Computed values

wurtzite gallium mononitride, vacancy–Mg complex (V_{Ga}–Mg_{Ga}), net spin 2 μB at charge -2 and 1 μB at charge -3 / HSE06 + one-dimensional multiphonon theory (remark: the pair isn't bound at some charges; from an extrapolated curve; such values missed their lab check badly, and real capture can be far faster) / direct non-radiative multiphonon capture cross-section for electrons at room temperature, defect initially in charge state -2: 1e-20 cm² / direct non-radiative multiphonon capture cross-section for electrons at 150 K, defect initially in charge state -2: 1e-21 cm² / direct non-radiative multiphonon capture cross-section for electrons at 450 K, defect initially in charge state -2: 3e-20 cm² / electron trapping coefficient at room temperature via direct multiphonon emission, trap charge state -2 prior to capture: 2.6e-13 cm³/s / thermal activation energy of σn near 300 K, electron capture at q = -2: 0.08 eV